Computed values

r2SCAN gives rhombohedral ScTa4C5 (space group R-3m, No. 166) a bulk modulus of 298 GPa.